Calculated properties

compound; system; theory; remark; work function φ [eV]
TiTaS2Te2; sheet, +2% biaxial strain in its plane; DFT-PBE; -; 4.65
SnHfS2Se2; sheet; PW91; doubtful; 5.82
PdTa2S5Se; two-dimensional structure, uniaxial Δa/a0 = +2%, with a the shortest lattice vector; PW91; doubtful; 5.59
NiSBr; two-dimensional structure, uniaxial Δa/a0 = +6%, with a the shortest lattice vector; rSCAN; -; 5.57
TiSnSe4 (titanium tin selenide); two-dimensional structure, isotropic in-plane strain of +4%; DFT-PBEsol; -; 6.02
PbGeAs2; two-dimensional structure, with the lattice vectors of PbSiAs2; DFT-PBEsol; doubtful; 3.92
HfSnSe4; sheet; RPBE; -; 5.99
ReSeTe; two-dimensional structure; DFT-PBE; doubtful; 4.14